bcc indium; r2SCAN meta-GGA; mean density of states in a window of roughly ±0.2 eV centred on EF: 0.461 states/eV per atom; mean Fermi velocity ⟨vF⟩: 15.04 10⁵ m/s
CuPt-ordered GaSb0.5As0.5 (R3m, No. 160); BLYP (remark: doubtful); mean density of states in a window of roughly ±0.2 eV centred on EF: 0.048 states/eV per atom
Ta2NbSe2Te4 (Cm, No. 8), -1.5% uniaxial strain along [001]; DFT-LDA; mean density of states in a window of roughly ±0.2 eV centred on EF: 0.363 states/eV per atom
CoIn2 (I4/mmm, No. 139); RPBE; mean density of states in a window of roughly ±0.2 eV centred on EF: 0.782 states/eV per atom; mean Fermi velocity ⟨vF⟩: 4.273 10⁵ m/s; spin polarization near the Fermi level: -19.17 %; highest spin moment of any atom: 0.829 μ_B